First-principles data

Task: estimate the DFT-LDA result for MgZnO2 (P4/mmm) (+2% uniaxial strain along [100], other dimensions held).
Answer: lowest optical phonon frequency at Γ (imaginary shown as negative) 178.9 cm^-1 and ε<sub>∞</sub> (isotropic average) 4.200

Task: estimate the CHGNet 0.3.0 (machine-learned potential) result for La<sub>2</sub>TiNiO<sub>6</sub> (P4/mmm).
Answer: lowest optical phonon frequency at Γ (imaginary shown as negative) -27.56 cm^-1

Task: estimate the PET-MAD-S 1.6 (machine-learned potential) result for zinc-blende InP (F-43m) (+2.4% shear strain between [110] and [001]).
Answer: lowest optical phonon frequency at Γ (imaginary shown as negative) 289.1 cm^-1

Q: What does GGA-PBE give for LaLuS<sub>3</sub> (P3m1)?
A: The lowest optical phonon frequency at Γ (imaginary shown as negative) is 64.05 cm^-1 and the ε<sub>∞</sub> (isotropic average) is 6.955.